First-principles data

| Crystal | Space group | Method | Result |
|---|---|---|---|
| BaPt3GeSb | Cmcm | DFT (r2SCAN) | electrons per atom (filled shells, Ge 4p) 2.9; band centre from the Fermi level (filled shells, Ge 4p) -4.15 eV; electrons per atom (filled shells, Sb 5s) 1.6; band centre from the Fermi level (filled shells, Sb 5s) -10.26 eV; electrons per atom (filled shells, Sb 5p) 3.5; band centre from the Fermi level (filled shells, Sb 5p) -4.00 eV |
| ordered Sc0.125Al0.875N | Cm, No. 8 | DFT (r2SCAN) | hole mass (at 10° from a) 1.7 m_e; hole mass (at 10° from the normal to the ab plane) 5.2 m_e; hole mass (along b) 6.7 m_e |
| LaGdCu2O4 | P-3m1, No. 164 | r²SCAN shifted to the HSE06 gap | refractive index at 589 nm (across c) 2.20; refractive index at 589 nm (along c) 2.05 |
| NbRuAs | F-43m, No. 216 | DFT (r2SCAN) | shear modulus 74.0 GPa; Young's modulus 197 GPa; Poisson ratio 0.33; density 8.54 g/cm³; hydrostatic bulk modulus 198 GPa; universal anisotropy index 0.14 |
| Mo4MnSi3 | I4/mcm, No. 140 | DFT (r2SCAN) | electrons per atom (filled shells, Mo 4d) 5.4; band centre from the Fermi level (filled shells, Mo 4d) -2.99 eV; electrons per atom (filled shells, Mn 3d) 5.8; band centre from the Fermi level (filled shells, Mn 3d) -2.46 eV; electrons per atom (filled shells, Si 3p) 2.8; band centre from the Fermi level (filled shells, Si 3p) -4.43 eV |
| SrCrF6 | Fm-3m, No. 225 | r²SCAN+U | mean electron mass 14.00 electron masses |
| LiYMgCl6 | P-31c, No. 163 | DFT (r2SCAN) | electron mass (in the ab plane) 2.0 m_e; electron mass (along c) 10 m_e |
| SrGeF | R-3m, No. 166 | DFT (r2SCAN) | bulk modulus 60 GPa |
| Na3AgU2Te6 | C2/m, No. 12 | hybrid DFT (HSE06) | calculated least direct gap 1.49 eV |
| Rb10Au4Se | R-3m, No. 166 | DFT (r2SCAN) | energy of formation -0.39 eV per atom |
| CaP2S6 | C2/c, No. 15 | hybrid DFT (HSE06) | calculated band gap 3.11 eV |
| Rh(Se2O5)(SeO4) | Cc | DFT (r2SCAN) | electron mass (at 3° from c) 6.1 m_e; electron mass (along b) 9.0 m_e; electron mass (at 3° from the normal to the bc plane) 20 m_e |
| HF | Cmcm, No. 63 | r²SCAN+rVV10 | electron mass (along b) 0.52 m_e; electron mass (along a) 0.59 m_e; electron mass (along c) 0.68 m_e |
| Cs2LiCuH4 | Fddd, No. 70 | DFT (r2SCAN) | nearest neighbours (Cu–H) 1.66 Å; nearest neighbours (Li–H) 1.88 Å; nearest neighbours (Cs–H) 3.15 Å |
| AgC4NH3I | P-1 | r²SCAN+rVV10 | hole mass (at 4° from a) 0.90 m_e; hole mass (at 8° from b) 2.4 m_e; hole mass (normal to the ab plane) 29 m_e |
| Rb2NaTl3Cl6 | C2/m, No. 12 | r²SCAN+rVV10 | band centre from the valence band top (filled shells, Cl 3p) -1.46 eV |